Simulation summary

According to DFT-LDA, a (112̄0) slab of In₃AlAs₂Sb₂ (P3m1, #156) (8.8 Å thin film) (remark: doubtful: it includes the strain energy of another functional's geometry) has a surface energy σ of 0.44 J/m^2.

At the DFT (PBEsol) level, a (101̄0) slab of Al₃AsSb₂ (P6₃mc, #186) (11.0 Å thin film) shows a surface energy σ of 0.54 J/m^2.